[PBEsol] polar orthorhombic (Pca21) Hf0.5Zr0.5O2 with La on 6.25% of the cation sites and Ta on 6.25% of the cation sites, clamped to the polar phase's (001) plane at -2% biaxial strain, in its own lowest orientation, one quasi-random Hf14Zr14La2Ta2O64 cell (remark: not checked against measurements): energy above the polar Pca2_1 film = -21.4 meV per formula unit
[PBEsol on r²SCAN+rVV10 geometries] a free-standing (100) film of 6 cation layers cut from β (C2/m) Ga2O3, indexed on a 12.2 × 3.0 × 5.8 Å cell, 2×1 cell, bare, doped with 1 Sc for Ga per 35 Å² cell, dopants in the second cation layer (remark: the same calculation in r2SCAN+rVV10 missed its lab check): ΔE_seg from the slab center, negative if favorable = -0.058 eV per Sc